Calculated properties

- monoclinic hafnium oxide (space group P21/c), Pb_Hf, ground-state structure at each charge state q: HSE06 (remark: not checked against measurements) lowest eigenvalue of the elastic dipole tensor in charge state 0 (positive for lattice expansion) 4.3 eV, intermediate eigenvalue of the elastic dipole tensor in charge state 0 (positive for lattice expansion) 5.8 eV, elastic dipole tensor, max. principal value (q = 0, > 0 for expansion) 7.4 eV
- 4H-silicon carbide (space group P63mc), O_C-V_Si, ground-state structure at each charge state q: DD-r²SCAN (remark: not checked against measurements) minimum eigenvalue of the elastic dipole tensor P(q = -1), electron chemical potential at the VBM (positive for a defect that expands the host) -5.2 eV, middle principal elastic dipole moment at charge -1, Fermi level at VBM (sign convention: positive expands the crystal) 0.7 eV, largest principal value of the elastic dipole tensor in charge state -1 with the Fermi level at the VBM (positive for lattice expansion) 4.2 eV
- hexagonal gallium nitride, Mg_Ga-H_i, ground-state structure at each charge state q: DD-r²SCAN (remark: not checked against measurements) lowest eigenvalue of the elastic dipole tensor in charge state 0 (positive for lattice expansion) 4.3 eV, intermediate eigenvalue of the elastic dipole tensor in charge state 0 (positive for lattice expansion) 8.6 eV, elastic dipole tensor, max. principal value (q = 0, > 0 for expansion) 9.4 eV
- diamond cubic Si (space group Fd-3m), N on Si's site next to a vacancy of Si, in the lowest form on its migration path: r2SCAN (remark: this method missed its lab check) lowest eigenvalue of the elastic dipole tensor in charge state 0 (positive for lattice expansion) -35.7 eV, intermediate eigenvalue of the elastic dipole tensor in charge state 0 (positive for lattice expansion) -20.6 eV, elastic dipole tensor, max. principal value (q = 0, > 0 for expansion) -2.8 eV